First-principles data

When the reaction Mo(N(CH3)2)4* → Mo(CH3NCH2)(N(CH3)2)3* + H* on Si-terminated Mo5Si3(110) is calculated with harmonic transition-state theory on RPBE//rev-vdW-DF2, the log10 of the forward rate constant in s⁻¹ at 200 °C is 2.2, the log10 of the forward rate constant in s⁻¹ at 300 °C is 4.1, the log10 of the forward rate constant in s⁻¹ at 400 °C is 5.5, the log₁₀(k_−1/s⁻¹), reverse step, per site with θ = 1 for each reacting adsorbate, T = 300 °C is 7.9 and the log10 γ at 300 °C, γ = reaction probability per gas-surface collision is -18.6.

We ran harmonic transition-state theory on r²SCAN+rVV10//rev-vdW-DF2 on the reaction PtI2* → PtI* + I* on Pt(111) (remark: the same calculation in rev-vdW-DF2 missed its lab check on barriers) and found that its log10 of the forward rate constant in s⁻¹ at 200 °C is 9.7, its log10 of the forward rate constant in s⁻¹ at 300 °C is 10.1, its log10 of the forward rate constant in s⁻¹ at 400 °C is 10.5 and its log₁₀(k_−1/s⁻¹), reverse step, per site with θ = 1 for each reacting adsorbate, T = 300 °C is 9.3.

We ran harmonic transition-state theory on RPBE//rev-vdW-DF2 on the Si3H8* + Cl* → SiH3SiH2SiH2* + HCl* reaction on Co/Si-terminated CoSi(100) predosed to 8.5 Cl per nm² (1.17 nm² cell) (remark: the surface itself rearranges; it may split as it lands; the layer rearranges into a higher form than its reference, and a lower one may exist; the barrier may be too high, as the path starts above the reactants' lowest state) and found that its lg(kf/s⁻¹) at 200 °C, site-normalised, unit coverages is -19.1, its lg(kf/s⁻¹) at 300 °C, site-normalised, unit coverages is -13.8 and its lg(kf/s⁻¹) at 400 °C, site-normalised, unit coverages is -10.1.

When the reaction CNH2* → NH2* + C* on Al-terminated D023-ZrAl3(110) is calculated with harmonic transition-state theory on RPBE//rev-vdW-DF2, the log10 of the forward rate constant in s⁻¹ at 200 °C is 4.3, the log10 of the forward rate constant in s⁻¹ at 300 °C is 5.8, the log10 of the forward rate constant in s⁻¹ at 400 °C is 6.9 and the log₁₀(k_−1/s⁻¹), reverse step, per site with θ = 1 for each reacting adsorbate, T = 300 °C is -2.5.

When HCOOH* dissociation to COOH* + H* on CH2CHCH2/Ru(0001) with 2.9 CH2CHCH2 species/nm² (1.02 nm² cell) is calculated with harmonic transition-state theory on optB88-vdW//rev-vdW-DF2 (remark: the same calculation in rev-vdW-DF2 missed its lab check on clean surfaces' barriers), the log10 of the forward rate constant in s⁻¹ at 200 °C is 7.0, the log10 of the forward rate constant in s⁻¹ at 300 °C is 7.9, the log10 of the forward rate constant in s⁻¹ at 400 °C is 8.6 and the log₁₀(k_−1/s⁻¹), reverse step, per site with θ = 1 for each reacting adsorbate, T = 300 °C is 3.2.

When the reaction HCOOH* → HCOO* + H* on Mo(110) precovered with 2.7 N(CH3)2 per nm² (1.12 nm² cell) is calculated with harmonic transition-state theory on rev-vdW-DF2 (remark: this method missed its lab check on clean surfaces' barriers), the log10 of the forward rate constant in s⁻¹ at 200 °C is 11.0, the log10 of the forward rate constant in s⁻¹ at 300 °C is 11.4, the log10 of the forward rate constant in s⁻¹ at 400 °C is 11.6 and the log₁₀(k_−1/s⁻¹), reverse step, per site with θ = 1 for each reacting adsorbate, T = 300 °C is -2.0.

We ran harmonic transition-state theory on r²SCAN+rVV10//rev-vdW-DF2 on cyclo[C(CH3)(SiI3)CHCHCHCH]* → cyclo[C(CH3)(SiI2)CHCHCHCH]* + I* on the Si-terminated HfSi(210) surface (b < c < a setting) (remark: the same calculation in rev-vdW-DF2 missed its lab check on barriers; an adsorbate has partly split; the barrier may be too low, as DFT didn't follow the whole path; it probably has a faster way to split) and found that its log10 of the forward rate constant in s⁻¹ at 200 °C is 12.3, its log10 of the forward rate constant in s⁻¹ at 300 °C is 12.3 and its log10 of the forward rate constant in s⁻¹ at 400 °C is 12.3.

We ran harmonic transition-state theory on optB88-vdW//rev-vdW-DF2 on the reaction AlCl2F* → AlClF* + Cl* on Al-terminated NiAl(100) (remark: the same calculation in rev-vdW-DF2 missed its lab check on barriers) and found that its log10 of the forward rate constant in s⁻¹ at 200 °C is 10.6, its log10 of the forward rate constant in s⁻¹ at 300 °C is 11.0, its log10 of the forward rate constant in s⁻¹ at 400 °C is 11.3, its log₁₀(k_−1/s⁻¹), reverse step, per site with θ = 1 for each reacting adsorbate, T = 300 °C is 10.6 and its log10 γ at 300 °C, γ = reaction probability per gas-surface collision is 0.0.

We ran harmonic transition-state theory on RPBE//rev-vdW-DF2 on the reaction Co(acac)3* → Co(CH3C(O)CHC(CH2)O)(acac)2* + H* on Si-terminated CoSi2(111) precovered with 6.1 Co per nm² (1.49 nm² cell, acac: acetylacetonate) (remark: the barrier may be too high, as the path starts above the reactants' lowest state; may be too fast, as any rise to the separated fragments isn't counted; the reactant is unbound in this method, so this means little) and found that its log10 of the forward rate constant in s⁻¹ at 200 °C is 8.3, its log10 of the forward rate constant in s⁻¹ at 300 °C is 9.1 and its log10 of the forward rate constant in s⁻¹ at 400 °C is 9.6.

When the reaction ScCp2Cl* → ScCp2* + Cl* on Al/Sc-terminated Al3Sc(111) precovered with 10.3 H per nm² (2.03 nm² cell) is calculated with harmonic transition-state theory on r²SCAN+rVV10//rev-vdW-DF2 (remark: the same calculation in rev-vdW-DF2 missed its lab check on clean surfaces' barriers; may be too fast, as any rise to the separated fragments isn't counted), the log10 of the forward rate constant in s⁻¹ at 200 °C is 5.1, the log10 of the forward rate constant in s⁻¹ at 300 °C is 6.4 and the log10 of the forward rate constant in s⁻¹ at 400 °C is 7.3.

When H atom transfer from adsorbed CH3CH(CH2)CH3 to the Al-terminated Ni2Al3(10-11) surface, leaving CH3C(CH2)CH3* is calculated with harmonic transition-state theory on optB88-vdW//rev-vdW-DF2 (remark: the same calculation in rev-vdW-DF2 missed its lab check on barriers; the barrier may be too low, as DFT didn't follow the whole path), the log10 of the forward rate constant in s⁻¹ at 200 °C is 4.8, the log10 of the forward rate constant in s⁻¹ at 300 °C is 6.2, the log10 of the forward rate constant in s⁻¹ at 400 °C is 7.3 and the log₁₀(k_−1/s⁻¹), reverse step, per site with θ = 1 for each reacting adsorbate, T = 300 °C is 3.7.

When the reaction MoH2Cp2* + H* → MoH2(Cp)* + CpH* on Mo/Si-terminated tetragonal MoSi2(110) is calculated with harmonic transition-state theory on r²SCAN+rVV10//rev-vdW-DF2 (remark: the same calculation in rev-vdW-DF2 missed its lab check on barriers; only an estimate, as no saddle converged), the lg(kf/s⁻¹) at 200 °C, site-normalised, unit coverages is 1.5, the lg(kf/s⁻¹) at 300 °C, site-normalised, unit coverages is 3.4, the lg(kf/s⁻¹) at 400 °C, site-normalised, unit coverages is 4.7 and the log₁₀(k_−1/s⁻¹), reverse step, per site with θ = 1 for each reacting adsorbate, T = 300 °C is -1.2.

When the elementary step CHCHCHCHCCH* + O* → CHCCHCHCCH* + OH* on W(110) is calculated with harmonic transition-state theory on RPBE//rev-vdW-DF2, the lg(kf/s⁻¹) at 200 °C, site-normalised, unit coverages is -3.9, the lg(kf/s⁻¹) at 300 °C, site-normalised, unit coverages is -0.8, the lg(kf/s⁻¹) at 400 °C, site-normalised, unit coverages is 1.3 and the log₁₀(k_−1/s⁻¹), reverse step, per site with θ = 1 for each reacting adsorbate, T = 300 °C is -0.4.

We ran harmonic transition-state theory on RPBE//rev-vdW-DF2 on the decomposition of surface-bound CHCHCH to surface-bound CHCHC and hydrogen adatom on Rh(100) and found that its log10 of the forward rate constant in s⁻¹ at 200 °C is 4.7, its log10 of the forward rate constant in s⁻¹ at 300 °C is 6.2, its log10 of the forward rate constant in s⁻¹ at 400 °C is 7.2 and its log₁₀(k_−1/s⁻¹), reverse step, per site with θ = 1 for each reacting adsorbate, T = 300 °C is 7.5.

We ran harmonic transition-state theory on r²SCAN+rVV10//rev-vdW-DF2 on the reaction SiCl4* → SiCl3* + Cl* on Si-terminated Mo3Si(110) precovered with 7.4 Br per nm² (1.35 nm² cell) (remark: the same calculation in rev-vdW-DF2 missed its lab check on clean surfaces' barriers; the saddle has no imaginary mode on a rigid slab; the layer rearranges into a higher form than its reference, and a lower one may exist; a lower path may have been missed; may be too fast, as any rise to the separated fragments isn't counted) and found that its log10 of the forward rate constant in s⁻¹ at 200 °C is -17.1, its log10 of the forward rate constant in s⁻¹ at 300 °C is -12.1, its log10 of the forward rate constant in s⁻¹ at 400 °C is -8.5 and its common logarithm of the reaction probability per surface collision from the gas phase at 300 °C, layer blocking not included is -24.9.

We ran harmonic transition-state theory on r²SCAN+rVV10//rev-vdW-DF2 on the reaction N2* → 2 N* on Si-terminated tetragonal WSi2(112) precovered with 14.5 Si per nm² (1.24 nm² cell) (remark: the same calculation in rev-vdW-DF2 missed its lab check on clean surfaces' barriers; the surface itself rearranges; the layer rearranges into a lower form than its reference; an adsorbed state may be short-lived; the barrier may be far too high, as the path may not begin at the reactant's lowest pose; the search may have missed a lower arrangement of the layer) and found that its log10 of the forward rate constant in s⁻¹ at 200 °C is 1.0, its log10 of the forward rate constant in s⁻¹ at 300 °C is 2.3 and its log10 of the forward rate constant in s⁻¹ at 400 °C is 3.3.

We ran harmonic transition-state theory on r²SCAN+rVV10//rev-vdW-DF2 on the reaction HfH(NH2)F* → HfHF* + NH2* on Hf/N-terminated HfN(100) (remark: the same calculation in rev-vdW-DF2 missed its lab check on barriers) and found that its log10 of the forward rate constant in s⁻¹ at 200 °C is -0.6, its log10 of the forward rate constant in s⁻¹ at 300 °C is 1.8, its log10 of the forward rate constant in s⁻¹ at 400 °C is 3.5 and its log₁₀(k_−1/s⁻¹), reverse step, per site with θ = 1 for each reacting adsorbate, T = 300 °C is 8.9.

When CH2NH2(ads) → CHNH2(ads) + H(ads) on RuAl(110) with mixed Al/Ru termination is calculated with harmonic transition-state theory on rev-vdW-DF2 (remark: this method missed its lab check on barriers), the log10 of the forward rate constant in s⁻¹ at 200 °C is 11.0, the log10 of the forward rate constant in s⁻¹ at 300 °C is 11.3, the log10 of the forward rate constant in s⁻¹ at 400 °C is 11.5 and the log₁₀(k_−1/s⁻¹), reverse step, per site with θ = 1 for each reacting adsorbate, T = 300 °C is 7.9.

When the elementary step CHCHCH* + * → C2H2* + CH* on Co(0001) is calculated with harmonic transition-state theory on rev-vdW-DF2 (remark: this method missed its lab check on barriers; the saddle has no imaginary mode on a rigid slab; DFT didn't follow the whole path), the log10 of the forward rate constant in s⁻¹ at 200 °C is 6.5, the log10 of the forward rate constant in s⁻¹ at 300 °C is 7.7, the log10 of the forward rate constant in s⁻¹ at 400 °C is 8.5 and the log₁₀(k_−1/s⁻¹), reverse step, per site with θ = 1 for each reacting adsorbate, T = 300 °C is 4.4.

We ran harmonic transition-state theory on r²SCAN+rVV10//rev-vdW-DF2 on the reaction Ni(CH2CHCH2)(Cp)* → Ni(cyclo[CCHCHCHCH])(CH2CHCH2)* + H* on Ni/Si-terminated NiSi(111) precovered with 1.9 (Cp) per nm² (1.54 nm² cell) (remark: the same calculation in rev-vdW-DF2 missed its lab check on clean surfaces' barriers; may be too fast, as any rise to the separated fragments isn't counted) and found that its log10 of the forward rate constant in s⁻¹ at 200 °C is 1.7, its log10 of the forward rate constant in s⁻¹ at 300 °C is 3.8, its log10 of the forward rate constant in s⁻¹ at 400 °C is 5.3 and its common logarithm of the reaction probability per surface collision from the gas phase at 300 °C, layer blocking not included is 0.0.

We ran harmonic transition-state theory on RPBE//rev-vdW-DF2 on the reaction AlH(CH3)2* → AlH(CH3)* + CH3* on Al-terminated θ-CuAl2(001) precovered with 1.1 iPr-amd per nm² (1.83 nm² cell, iPr-amd: N,N'-diisopropylacetamidinate) and found that its log10 of the forward rate constant in s⁻¹ at 200 °C is 9.0, its log10 of the forward rate constant in s⁻¹ at 300 °C is 9.4, its log10 of the forward rate constant in s⁻¹ at 400 °C is 9.7, its log₁₀(k_−1/s⁻¹), reverse step, per site with θ = 1 for each reacting adsorbate, T = 300 °C is 5.9 and its common logarithm of the reaction probability per surface collision from the gas phase at 300 °C, layer blocking not included is -3.8.

When the dissociation of adsorbed BH into adsorbed B and H on Ir(100) is calculated with harmonic transition-state theory on r²SCAN+rVV10//rev-vdW-DF2 (remark: the same calculation in rev-vdW-DF2 missed its lab check on barriers; the saddle is mainly another motion than the bond's breaking), the log10 of the forward rate constant in s⁻¹ at 200 °C is 11.0, the log10 of the forward rate constant in s⁻¹ at 300 °C is 11.4, the log10 of the forward rate constant in s⁻¹ at 400 °C is 11.7 and the log₁₀(k_−1/s⁻¹), reverse step, per site with θ = 1 for each reacting adsorbate, T = 300 °C is 6.0.

We ran harmonic transition-state theory on RPBE//rev-vdW-DF2 on the elementary step Al(CH3CH(CH2)CH3)3Cl(ads) → Al(CH3CH(CH2)CH3)3(ads) + Cl(ads) on η2-CuAl(001) with Al/Cu termination, axes ordered b < c < a and found that its log10 of the forward rate constant in s⁻¹ at 200 °C is 6.9, its log10 of the forward rate constant in s⁻¹ at 300 °C is 8.0 and its log10 of the forward rate constant in s⁻¹ at 400 °C is 8.8.

When the reaction AlCpI* → AlI* + (Cp)* on Al/Ir-terminated IrAl(110) is calculated with harmonic transition-state theory on rev-vdW-DF2 (remark: this method missed its lab check on barriers; an adsorbate's ring lies on the surface, and has nearly left its metal; DFT didn't follow the whole path), the log10 of the forward rate constant in s⁻¹ at 200 °C is 4.9, the log10 of the forward rate constant in s⁻¹ at 300 °C is 6.6 and the log10 of the forward rate constant in s⁻¹ at 400 °C is 7.8.